Calculated properties

HZO (HfZrO4) (#7), lanthanum–carbon defect pair (La_Hf–C_O), polar ortho. phase, Hf and Zr (001) planes stacked alternately, O site of coordination number 4, net charge +1, C1 defect symmetry by r2SCAN meta-GGA => interatomic distance d_C–O from the defect C, averaged over 2 adjacent O atoms 1.492 Å, net spin magnetic moment 0 μB
β-Ga2O3 (C2/m), C on O's site next to Li on Ga's site, charge +2, at a 6-fold site of Ga, 3-fold site of O and a 4-fold site of O, C1 symmetry by RPBE at r²SCAN's lattice (remark: the structure may be metastable in r2SCAN) => interatomic distance d_C–O from the defect C, averaged over 2 adjacent O atoms 1.303 Å, interatomic distance d_Li–O from the defect Li, averaged over 2 adjacent O atoms 1.825 Å
hafnium oxide (HfO2) (#29), magnesium–carbon defect pair (Mg_Hf–C_O), defect charge +1, O site with CN = 3, C1 point symmetry by PBEsol at r²SCAN's lattice => interatomic distance d_C–O from the defect C, averaged over 2 adjacent O atoms 1.396 Å
sapphire (alumina), gallium–carbon defect pair (Ga_Al–C_O), q = +3, point group C1 by r2SCAN meta-GGA => interatomic distance d_C–O from the defect C, averaged over 2 adjacent O atoms 1.423 Å, net spin magnetic moment 1 μB